Simulation summary

a single Ru adatom on the Au(111) surface was studied in GGA-PBEsol (remark: the same calculation in r2SCAN+rVV10 missed its lab check on barriers), where its minimum activation energy for surface diffusion by hopping equals 0.099 eV.
A substitutional silver impurity at the zinc site in wurtzite zinc oxide (space group #186) (net spin 1 μB at charge 0 and 0 μB at charge -1) was studied in DD-r²SCAN (remark: such values missed their lab check), where its lattice relaxation energy in charge state 0, starting from the relaxed structure of charge state -1 equals 0.73 eV, its mean number of phonons emitted (Huang–Rhys factor) on relaxing in charge state 0 from the charge -1 geometry equals 16, its ħω_eff, charge state q = 0, along the 0/-1 configuration coordinate equals 39 meV, its lattice relaxation energy in charge state -1, starting from the relaxed structure of charge state 0 equals 0.83 eV, its mean number of phonons emitted (Huang–Rhys factor) on relaxing in charge state -1 from the charge 0 geometry equals 20 and its ħω_eff, charge state q = -1, along the 0/-1 configuration coordinate equals 36 meV.
The reaction GaCl3(g) + H* → GaCl2* + HCl(g) (exchange with a surface group; the two bonds swap partners) at a surface Si atom on H-terminated Si(111) (1.15 nm² cell) was studied in rev-vdW-DF2//r²SCAN+rVV10 (remark: not checked against measurements), where its E_ads of the unreacted molecule (negative = bound) equals -0.54 eV, its reaction energy ΔE, separated reactants → separated products equals 0.13 eV, its energy of reaction from isolated reactants to adsorbed products, before any product desorbs equals -0.14 eV and its ΔE_des of the gaseous product equals 0.28 eV.
A substitutional magnesium impurity at the zinc site paired with a substitutional aluminum impurity at the gallium site in IGZO (space group #10) (Ga and Zn ordered in rows, charge 0) was studied in r²SCAN, where its Bader partial charge q on one oxygen atom lying 0.9 Å from the defect center equals -1.52 e, its Bader partial charge q on one oxygen atom lying 2.4 Å from the defect center equals -1.44 e, its mean Bader charge on 2 O atoms at 2.5 Å from the defect centre equals -1.39 e, its Bader partial charge q on one gallium atom lying 2.6 Å from the defect center equals 1.92 e, its Bader partial charge q on one oxygen atom lying 2.6 Å from the defect center equals -1.35 e and its mean Bader charge on 2 O atoms at 2.7 Å from the defect centre equals -1.35 e.
The reaction Sn* + F* + HCl(g) → SnCl* + HF(g) at a top Sn atom (originally bonded to 6 F) on SnF₄(001) slab (1.65 nm² cell) was studied in RPBE//r²SCAN+rVV10 (remark: not checked against measurements), where its ΔE of ligand uptake equals -0.20 eV.
Within rev-vdW-DF2//r²SCAN+rVV10, the removal of one surface atom as Si(g) on 4H-SiC(0001), with one H on each top Si atom, after adsorbing 12.2 O per nm² (0.98 nm² cell) (remark: not checked against measurements; a rebuilt layer, which a real surface needn't reach; an upper bound; on the hexagonally stacked one of this polytype's two terraces) is found to have a removal energy at the easiest site found, with any ligands taken from the surface of 12.51 eV.
Within optB88-vdW on rev-vdW-DF2 geometries, an ordered monolayer of the thiol C8H18S (R-SH → RS* + ½ H2, R = octyl) on unmodified silver (111) (4.63 molecules per nm², 1 per cell) (remark: not checked against measurements; noisy by about 0.05 eV) is found to have a work function Φ of the uncoated substrate of 4.78 eV.
Within PBE0-D3(BJ) on r²SCAN+rVV10 geometries, the reaction Si-C + H2O → Si-OH + H-C of one molecule with one Si-C bond in H-free amorphous silicon oxycarbide with 9 at.% C (Si₄₂C₁₀O₆₄ model) (at one 1.98 Å bond picked for a low product, with the attacked Si bonded to 3 O and 1 C, and the leaving C to 4 Si at angles of 108°, 108° and 120° to the bond) (remark: barely checked against measurements; the glass is a bond-switching model; probably about 0.2 eV too low, to judge by coupled cluster on molecules; the highest of 3 saddles; a higher saddle may lie on the way) is found to have a barrier height ΔE‡ relative to the infinitely separated molecule and glass of 0.55 eV.
Within ωB97M-V/C-PCM//B3LYP-D4, the aqueous reaction H2O2 + GeH3(GeH3) → H2O + GeH3(OGeH3) (undissociated molecules at 1 mol/L in pure water, no explicit solvent) (remark: checked against only a few measurements) is found to have a free energy of reaction ΔGr (T = 25 °C) of -341.0 kJ/mol.
Within rev-vdW-DF2//r²SCAN+rVV10, the ligand transfer O* + TiF4 → O-TiF3* + F*, which hands F to a top In atom (originally bonded to 5 O) on pristine bixbyite In₂O₃(111) surface (1.78 nm² cell) (remark: not checked against measurements; a higher saddle may lie on the way; the ligand ends on another atom) is found to have an activation energy from the adsorbed state of 0.35 eV, a transition state energy with respect to the separated reactants of -1.05 eV and a reverse barrier of 0.15 eV.
Interstitial copper in B1 magnesium oxide (charge +1) was studied in PBEsol (partly with r²SCAN force constants) + T-matrix (remark: not checked against measurements; the defect's scattering is probably a little low; a weak resonance can come from the cell's size; rough, as an atom is too loosely held to be harmonic), where its frequency of resonant phonon scattering equals 1.1 THz.
Within r²SCAN+rVV10, an antipolar Pbca Hf₀.₅Zr₀.₅O₂ (100) slab in vacuum (6 cation layers) (indexed on a 10.0 × 5.2 × 5.1 Å cell, Hf and Zr in alternate planes, 2×1 cell, bare) (remark: not checked against measurements) is found to have a ⟨M–O⟩ bond length of 2-coordinated surface O atoms of 1.97 Å, a mean Bader charge qB of μ_2-O at the surface of -1.22 e, a ⟨M–O⟩ bond length of 3-coordinated surface O atoms of 2.12 Å, a mean Bader charge qB of μ_3-O at the surface of -1.35 e, a ⟨M–O⟩ bond length of 4-coordinated surface O atoms of 2.22 Å and a mean Bader charge qB of μ_4-O at the surface of -1.37 e.
The reaction O-H* + SiH3(NSi2H6) → O-SiH2(NSi2H6)* + H2 on methylated amorphous SiO₂ with 2.8 Si-CH₃/nm² and 1.4 OH/nm² (model of SiOCH) (1.45 nm² cell) was studied in rev-vdW-DF2//r²SCAN+rVV10 (remark: not checked against measurements; one patch of a glass that a learned potential made; the slab may have a lower form), where its ΔE_rxn (separated reactants → adsorbed products) equals -1.42 eV, its overall reaction energy, separated reactants to separated products equals -1.37 eV and its gaseous product desorption energy equals 0.05 eV.
the reaction SiF₂(NH₂)₂(g) + e⁻ → SiF₂(NH₂)⁺(g) + NH₂(g) + 2e⁻ was studied in ωB97M-V//ωB97X-D3(BJ) (remark: not checked against measurements), where its Eth (thermochemical, 0 K) equals 12.53 eV.
the dissociative attachment of a free electron to TiCl(NH₂)₃ (gas phase, products Ti(NH₂)₃⁻ and Cl) was studied in CCSD(T)//ωB97X-D3(BJ) (remark: not checked against measurements; some of this molecule's thresholds have a large triples correction; a ground state's spin is unsure), where its Eth (thermochemical, 0 K) equals 4.69 eV.
Within LAK, interstitial N in a stack of orthorhombic Hf0.5Zr0.5O2 between TiN(111) electrodes with 5.6 more O per nm² (1.4 Å from the electrode's outer plane at interface 2, 6.3×10¹³ per cm²) (remark: one site in one model; the defect moves or rebonds away from this site; the oxide holds a little charge at the Fermi level; only its sign was checked against measurements) is found to have a ΔΦB,n (> 0 when the effective work function increases) of 0.32 eV.
Within ωB97M-V//ωB97X-D3(BJ), gaseous Ge(SMe)3 (name: tris(methanethiolato)germanium) (remark: not checked against measurements) is found to have an EA_ad of 2.68 eV.
the reaction SiOCH(CH2N(CH3)2)(CH3)* → dmap* + Si* on Cu(111) (dmap: 1-dimethylamino-2-propoxide) was studied in harmonic transition-state theory on r²SCAN+rVV10//rev-vdW-DF2 (remark: the same calculation in rev-vdW-DF2 missed its lab check on barriers), where its 200 °C forward rate constant, log10(k/s⁻¹) equals 0.7, its 300 °C forward rate constant, log10(k/s⁻¹) equals 2.8, its 400 °C forward rate constant, log10(k/s⁻¹) equals 4.2 and its log10 of the reverse rate constant in s⁻¹ at 300 °C, per site at unit coverages equals 8.1.
Within DD-PBE0, a water molecule taken up intact or as two OH groups by an amorphous oxide of indium, gallium and zinc in the atomic ratio 1:4:1 (at a site beside a void where it rests at charge 0 as a whole molecule, with O bonded to In at 2.31 Å, Fermi level at the conduction band minimum, against water vapour) (remark: a learned potential made the glass; not checked against measurements, and a related check on crystals missed; without dispersion; one site in one model) is found to have a formation energy in charge state 0 of -0.04 eV.
Within r²SCAN, a Zn atom (bonded to 5 O at 1.98 to 2.12 Å) in amorphous In-Ga-Zn oxide (In:Ga:Zn = 1:1:2) (defect-free, quenched sample 6) (remark: such values missed their lab check; a learned potential made the glass) is found to have a C_Q (e²qQ/h) of ⁶⁷Zn of 24.2 MHz and an electric-field-gradient (EFG) asymmetry η of 0.54.
Within r²SCAN+rVV10, a 5-layer stack of WS2 in AbA BcB AbA BcB CaC stacking (sites lettered from the bottom, anions in capitals) (remark: not checked against measurements) is found to have an energy of the conduction band bottom at 0.53 of the Γ-to-K line with the top-side vacuum level set to zero of -4.134 eV, a layer-projected weight of the conduction band minimum (CBM) on layer 1 from the bottom of 11 %, a layer-projected weight of the conduction band minimum (CBM) on layer 2 from the bottom of 24 %, a layer-projected weight of the conduction band minimum (CBM) on layer 3 from the bottom of 40 %, a layer-projected weight of the conduction band minimum (CBM) on layer 4 from the bottom of 20 % and a layer-projected weight of the conduction band minimum (CBM) on layer 5 from the bottom of 5 %.
Within r²SCAN, hafnium oxide (space group #14) (baddeleyite structure, axes a < b < c, β = 100°, in tension along [10-1], other stresses relaxed) is found to have an initial modulus of elasticity of 162 GPa.
the gas-phase dissociative electron attachment e⁻ + Mo(NtBu)(OH) → Mo(OH) + NtBu⁻ was studied in PBE0-D3(BJ)//ωB97X-D3(BJ) (remark: not checked against measurements), where its Eth (thermochemical, 0 K) equals 4.50 eV.
Within HSE06 + Boltzmann transport with a constant mean free path, CaNi2Si2 (space group I4/mmm) (r2SCAN structure) (remark: not checked against measurements) is found to have a transverse Lorentz-force magnetoresistance Δρ/ρ (mean over three axes, B × MFP = 100 T nm) of 1.2 %, a transverse Lorentz-force magnetoresistance Δρ/ρ (mean over three axes, B × MFP = 1000 T nm) of 32 %, an ordinary (orbital) longitudinal magnetoresistance averaged over three axes at a field–mean-free-path product of 100 T nm of 0.64 % and an ordinary (orbital) longitudinal magnetoresistance averaged over three axes at a field–mean-free-path product of 1000 T nm of 17 %.
A Ga atom (neighbours O at 1.80, 1.82 and 1.85 Å; H at 1.67 Å; nearest metal Ga at 2.83 Å; 1.67 Å from the defect) at an O vacancy holding one H (charge +1; as H on metal; the missing O was bonded to 2 Ga and 1 Zn; nearest metals Ga at 2.0 Å, Ga at 2.0 Å, Zn at 2.9 Å, Ga at 3.2 Å and Ga at 3.3 Å) in amorphous In-Ga-Zn oxide (In:Ga:Zn = 1:3:2) was studied in r²SCAN ΔSCF (remark: not checked against measurements; a learned potential made the glass; without the cell's charged background, about 0.2 eV higher per unit of positive charge), where its ΔEB(Ga 2p) with respect to the pristine-film Ga average equals 0.66 eV.
The removal of one surface atom as H2O(g) on hydroxylated β-Ga₂O₃(010) slab with terminal and bridging OH densities of 5.8 and 5.8 nm⁻², respectively, plus 4.4 adsorbed HF per nm² (1.37 nm² cell) was studied in r²SCAN+rVV10 (remark: not checked against measurements; an upper bound), where its removal energy at the easiest site found, with any ligands taken from the surface equals 0.96 eV.
Within harmonic transition-state theory on optB88-vdW//rev-vdW-DF2, RuO₂* → RuO* + O* on Ru(0001) precovered with 5.9 I/nm² (1.02 nm² cell) (remark: the same calculation in rev-vdW-DF2 missed its lab check on clean surfaces' barriers; the barrier may be too high, as the path starts above the reactants' lowest state; any barrier to entering the layer is left out) is found to have a log10 of the reactive sticking coefficient at 300 °C, neglecting site blocking by the layer of 0.0.
the Pt(CH₃)₂···HI precursor complex on the gas-phase oxidative-addition pathway to PtH(CH₃)₂I (singlet) was studied in ωB97M-V//ωB97X-D3(BJ) (remark: not checked against measurements), where its relative enthalpy ΔH at 298 K (isolated reactants taken as zero) equals -50.3 kJ/mol.
Within PBEsol + defect scattering theory, off-center Ta on the Co site in cobalt disilicide (space group #225) (remark: not checked against measurements) is found to have a dilute-limit defect resistivity per at.% of 18.3 μΩ cm per at.%.
F⁻-induced Si–N bond scission in SiF₃-NH₂ (a cluster representing silicon nitride) in water (3 further explicit waters, etchant at 1 mol/L, associative path) was studied in ωB97M-V/C-PCM//B3LYP-D4 (remark: this method missed its lab check; the change with temperature is unreliable; rough, as its top isn't a saddle; ωB97M-V's Si-N barriers are far below those from measured etch rates), where its log10 of the reaction rate per bond in 1/s from the Eyring equation at 80 °C with 1 M etchant equals 5.8.
Within PBE0-D3(BJ)/SMD//B3LYP-D4, the aqueous cleavage of the Ta-O bond of TaO(OH)2-OTaO(OH)2 (a cluster model of Ta2O5) by HF2⁻ with NH4⁺ (3 further explicit waters, etchant at 1 mol/L, its parts already together, a path on which the metal first binds the new group) (remark: this method missed its lab check; includes the metal's uptake of water; the metal may hold too few waters; forms with a further bridge, which can be much lower, were left out) is found to have a complexation free energy at 25 °C (reactant complex minus separated reactants) of -39.2 kJ/mol, an activation free energy from the separated reactants to the first transition state (Ta–F bond formation) at 25 °C of -28.2 kJ/mol, a Gibbs free energy of the first intermediate (bond intact, new non-water ligand on the metal) relative to the separated reactants at 25 °C of -90.3 kJ/mol, a Gibbs energy at 25 °C of the second transition state, where the tantalum–fluorine bond forms, referenced to infinitely separated reactants of -65.1 kJ/mol, a Gibbs energy of the 2nd intermediate with respect to the infinitely separated reactants at 25 °C (bond retained, new group other than water coordinated to the metal) of -129.3 kJ/mol and a relative free energy of TS3 (3 H transfers, 25 °C, isolated reactants = 0) of -81.6 kJ/mol.
Mg on Ga's site in zinc-blende GaP (space group F-43m) (charge -1) was studied in GGA-PBEsol, where its direction-independent on-site spring constant k of magnesium equals 8.1 eV/Å².